Calculated properties

r²SCAN+D3(BJ)-ATM run on CdMgSSe [Cm, no. 8] (remark: doubtful) finished: hole effective mass (harmonic mean over directions) = 0.642 m₀
vdW-DF-cx run on NbNi2 [Immm, no. 71], (001) biaxial strain, ε = +2.4% (remark: doubtful: the differences between the cells may be largely numerical noise or rounding; without LO-TO splitting) finished: ω_max(Γ) = 244 cm-1
SOGGA run on Ba2Rh [P-3m1, no. 164] finished: electronic DOS in a window of about ±0.2 eV centered on the Fermi energy = 0.661 states/eV per atom, average electron speed at the Fermi level = 4.575 10⁵ m/s
r²SCAN+SOC run on Pd2AuSn2 [P-3m1, no. 164] finished: E_form = -0.4 eV per atom